Calculated properties

According to DFT (r2SCAN), Y4Ni3Al16 (P4/mmm) has an unscreened free-electron (Drude) plasma energy of 3.20 eV, a minimum unscreened ħω_p over polarizations of 2.06 eV, an energy of the lowest-lying plasmon of 15.46 eV, a solar absorptivity of the opaque material of 42 %, a visible light transmission (VLT) through a 10 nm film of 16 % and a hyperbolic bandwidth of 0.00 eV.

According to DFT (r2SCAN), YbBe13 (Fm-3c) has an unscreened free-electron (Drude) plasma energy of 2.83 eV, an energy of the lowest-lying plasmon of 17.82 eV, a plasmonic FOM (−Re ε/Im ε) at 633 nm of 0.05, a solar absorptivity of the opaque material of 44 %, a visible light transmission (VLT) through a 10 nm film of 25 % and a mean imaginary part of the interband dielectric function from 800 to 2500 nm of 34.

According to DFT (r2SCAN), Pd8Cu2Al (C2/m) has an unscreened free-electron (Drude) plasma energy of 4.18 eV, a minimum unscreened ħω_p over polarizations of 3.59 eV, a plasmonic FOM (−Re ε/Im ε) at 633 nm of 0.53, a solar absorptivity of the opaque material of 32 %, a visible light transmission (VLT) through a 10 nm film of 24 % and a hyperbolic bandwidth of 0.00 eV.

According to DFT (r2SCAN), LaNiAl4 (Cmcm) has an unscreened free-electron (Drude) plasma energy of 4.05 eV, a minimum unscreened ħω_p over polarizations of 3.11 eV, an energy of the lowest-lying plasmon of 14.56 eV, a plasmonic FOM (−Re ε/Im ε) at 633 nm of 0.07, a solar absorptivity of the opaque material of 39 % and a visible light transmission (VLT) through a 10 nm film of 19 %.

At the DFT (r2SCAN) level, LaNiIn2 (Cmcm) shows an unscreened free-electron (Drude) plasma energy of 3.36 eV, a minimum unscreened ħω_p over polarizations of 3.14 eV, an energy of the lowest-lying plasmon of 12.20 eV, a plasmonic FOM (−Re ε/Im ε) at 633 nm of 0.03, a solar absorptivity of the opaque material of 43 % and a visible light transmission (VLT) through a 10 nm film of 24 %.

At the DFT (r2SCAN) level, Mg2HfRh4Sn (P4/mmm) shows an unscreened free-electron (Drude) plasma energy of 3.51 eV, a minimum unscreened ħω_p over polarizations of 3.37 eV, an energy of the lowest-lying plasmon of 15.86 eV, a solar absorptivity of the opaque material of 47 %, a visible light transmission (VLT) through a 10 nm film of 23 % and a hyperbolic bandwidth of 0.00 eV.

At the DFT (r2SCAN) level, LaNi4ZnGa2 (R-3m) shows an unscreened free-electron (Drude) plasma energy of 4.60 eV, a minimum unscreened ħω_p over polarizations of 3.81 eV, an energy of the lowest-lying plasmon of 13.34 eV, a plasmonic FOM (−Re ε/Im ε) at 633 nm of 0.52, a solar absorptivity of the opaque material of 35 % and a visible light transmission (VLT) through a 10 nm film of 31 %.

According to DFT (r2SCAN), MgIrPdZn (F-43m) has an unscreened free-electron (Drude) plasma energy of 6.19 eV, an energy of the lowest-lying plasmon of 15.55 eV, a plasmonic FOM (−Re ε/Im ε) at 633 nm of 0.38, a solar absorptivity of the opaque material of 35 %, a visible light transmission (VLT) through a 10 nm film of 27 % and a mean imaginary part of the interband dielectric function from 800 to 2500 nm of 28.

According to DFT (r2SCAN), Ir2Pt (Immm) has an unscreened free-electron (Drude) plasma energy of 8.07 eV, a minimum unscreened ħω_p over polarizations of 7.72 eV, a plasmonic FOM (−Re ε/Im ε) at 633 nm of 0.70, a solar absorptivity of the opaque material of 20 %, a visible light transmission (VLT) through a 10 nm film of 10 % and a hyperbolic bandwidth of 0.00 eV.

At the DFT (r2SCAN) level, Sc3Cu4Ge2Si2 (Immm) shows an unscreened free-electron (Drude) plasma energy of 3.15 eV, a minimum unscreened ħω_p over polarizations of 2.35 eV, an energy of the lowest-lying plasmon of 16.65 eV, a solar absorptivity of the opaque material of 50 %, a visible light transmission (VLT) through a 10 nm film of 21 % and a hyperbolic bandwidth of 0.00 eV.

At the DFT (r2SCAN) level, In5Sn (R32) shows an unscreened free-electron (Drude) plasma energy of 9.01 eV, a minimum unscreened ħω_p over polarizations of 8.22 eV, an energy of the lowest-lying plasmon of 11.58 eV, a plasmonic FOM (−Re ε/Im ε) at 633 nm of 3.0, a solar absorptivity of the opaque material of 9 % and a visible light transmission (VLT) through a 10 nm film of 14 %.

At the DFT (r2SCAN) level, LaPtAu (Pmma) shows an unscreened free-electron (Drude) plasma energy of 3.30 eV, a minimum unscreened ħω_p over polarizations of 3.23 eV, an energy of the lowest-lying plasmon of 11.36 eV, a plasmonic FOM (−Re ε/Im ε) at 633 nm of 0.01, a solar absorptivity of the opaque material of 47 % and a visible light transmission (VLT) through a 10 nm film of 35 %.

According to DFT (r2SCAN), LaSc2Ga3 (P4/mmm) has an unscreened free-electron (Drude) plasma energy of 3.37 eV, a minimum unscreened ħω_p over polarizations of 1.99 eV, an energy of the lowest-lying plasmon of 13.40 eV, a plasmonic FOM (−Re ε/Im ε) at 633 nm of 0.17, a solar absorptivity of the opaque material of 39 % and a visible light transmission (VLT) through a 10 nm film of 21 %.

At the DFT (r2SCAN) level, Sc6SiP2Se3 (C2/m) shows an unscreened free-electron (Drude) plasma energy of 3.98 eV, a minimum unscreened ħω_p over polarizations of 3.44 eV, an energy of the lowest-lying plasmon of 17.84 eV, a solar absorptivity of the opaque material of 60 %, a visible light transmission (VLT) through a 10 nm film of 42 % and a hyperbolic bandwidth of 0.07 eV.

According to r²SCAN+U, Sr2CuRuO6 (I4/m) has an unscreened free-electron (Drude) plasma energy of 1.48 eV, a minimum unscreened ħω_p over polarizations of 1.30 eV, a solar absorptivity of the opaque material of 73 %, a visible light transmission (VLT) through a 10 nm film of 52 %, a hyperbolic bandwidth of 0.00 eV and a mean imaginary part of the interband dielectric function from 800 to 2500 nm of 2.5.

At the DFT (r2SCAN) level, Ca2IrInC (P4/mmm) shows an unscreened free-electron (Drude) plasma energy of 4.22 eV, a minimum unscreened ħω_p over polarizations of 3.87 eV, an energy of the lowest-lying plasmon of 9.33 eV, a plasmonic FOM (−Re ε/Im ε) at 633 nm of 0.08, a solar absorptivity of the opaque material of 43 % and a visible light transmission (VLT) through a 10 nm film of 29 %.